Simulation summary

With r²SCAN, we obtain for Sm4RhTl (F-43m, no. 216) an average volume per atom of 28 Å3/atom.

Calculations on Sc5Pt2 (C2/c, no. 15) with r²SCAN yield an average volume per atom of 22 Å3/atom.